Pt4SSe4Te3 (P1), Bi_Se defect (site 4 of 4), sublattice concentration 1/8 by rev-vdW-DF2 (remark: doubtful: it includes the strain energy of another functional's geometry) -> substitutional energy 0.37 eV
V-Ga-Sn compound V12Ga3Sn (Pmmm), neutral antisite vanadium on the Ga sublattice (site 2 of 2), 32 atoms per supercell by PBEsol -> D(E) averaged from about 0.4 eV below to about 0.4 eV above E_F 1.276 states/eV per atom
wurtzite-derived zinc silicon nitride, Mo_Si defect, sublattice concentration 1/8 by r²SCAN -> total magnetic moment per cell 2 μ_B, highest spin moment of any atom 1.115 μ_B
In2TeS (Pmn21), (110) surface, 9.4 Å film by PBEsol -> mean nearest-neighbour (NN) spacing 2.607 Å, separation of the film's two opposite outermost atomic planes 6.305 Å, minimum atomic pair distance r_min 2.529 Å
In2S3 (R-3c), (10-10) surface, 5.7 Å film by HSE06 -> calculated smallest direct gap 2.968 eV [measured: bulk In2S3 (β, I41/amd): smallest direct gap 2.0 eV (300 K, optical)]
Ta-Pd-Zn compound TaPd2Zn (P4/mmm) by PET-OMat-S (machine-learned potential) -> lowest q = 0 optical phonon frequency ν_opt (minus sign if imaginary) 103.8 cm-1
Pt3TeS3Se2 (P3m1) by rVV10 -> D(E) averaged from about 0.4 eV below to about 0.4 eV above E_F 0.270 states/eV per atom
hexagonal tricobalt nitride by LDA -> D(E) averaged from about 0.4 eV below to about 0.4 eV above E_F 1.312 states/eV per atom, spin polarisation in the vicinity of the Fermi level -33.73 %, highest spin moment of any atom 0.722 μ_B
Fe8Co4Si3Ge (P-43m) by MACE-MPA-0 (machine-learned potential) -> bulk modulus 217 GPa
Fe-Pt-Pd-Ni compound Fe2PtPdNi2 (P4/mmm) by HSE06 -> D(E) averaged from about 0.2 eV below to about 0.2 eV above E_F 0.355 states/eV per atom, spin polarisation in the vicinity of the Fermi level -40.36 %, highest spin moment of any atom 3.498 μ_B
yttrium copper oxide (Y3CuO6) (P-1) by SevenNet-l3i5 (machine-learned potential) -> E_form -2.78 eV/atom
titanium trialuminide, (111) thin film, about 11 Å thick, with iridium in place of the outermost aluminum by PBEsol -> D(E) averaged from about 0.2 eV below to about 0.2 eV above E_F 0.736 states/eV per atom
Ti-Fe-Cu-Al compound TiFeCuAl (F-43m), (110) face, 4.1 Å thick layer by PBEsol -> surface energy per unit area 2.04 J m⁻²
Pt-Al compound Pt5Al (P-62m) by MEAM (force field) -> lowest q = 0 optical phonon frequency ν_opt (minus sign if imaginary) 85.40 cm-1
MoSi2-type Au2Al(100) (I4/mmm), 8.3 Å thick layer by HISS -> calculated band gap 0.00 eV [measured: bulk Au2Al (phase not stated): band gap 0 eV (metallic, no gap)]
LaAuSTe (Pbcm), Br_S defect, sublattice concentration 1/8 by r2SCAN+D3(BJ) -> substitutional energy 0.69 eV
rubidium aluminum sulfide (RbAlS2) (C2/c) by PBEsol -> m_h* (harmonic average over directions) 1.563 m_e, Hill-averaged shear modulus G_H 8.88 GPa, Hill-averaged Young's modulus 22.75 GPa, 50th-percentile optical transition energy 7.015 eV, Poisson's ratio (Voigt–Reuss–Hill average) 0.282, speed of sound (longitudinal, polycrystalline) 3.324 km s⁻¹
Zr-Mn-Ir compound ZrMnIr (C2/m) by HSE06 -> D(E) averaged from about 0.4 eV below to about 0.4 eV above E_F 0.629 states/eV per atom, spin polarisation in the vicinity of the Fermi level 0.08 %, highest spin moment of any atom 3.677 μ_B
Ir-Rh-Al compound IrRhAl2 (Fm-3m), (110) face, 10.5 Å thick layer by r²SCAN -> D(E) averaged from about 0.2 eV below to about 0.2 eV above E_F 0.377 states/eV per atom
niobyl arsenate(100) (P4/n), 9.9 Å thick layer by HSE06 -> calculated smallest direct gap 4.044 eV
L21 MnCo2Si, Ga_Si defect, sublattice concentration 1/8 by PET-OMat-S (machine-learned potential) -> substitutional energy 0.65 eV
niobium platinum silicide (NbPtSi) (Pnma) by r2SCAN+SOC (remark: doubtful: it includes the strain energy of another functional's geometry) -> E_form -0.85 eV/atom
reidite (zirconium(IV) silicate) (I41/a), Br_O defect, sublattice concentration 1/16 by PBEsol -> substitutional energy 7.34 eV
Chevrel-phase SrMo6Se8, P_Se defect (3-fold site), sublattice concentration 1/16 by PBEsol -> substitutional energy 1.07 eV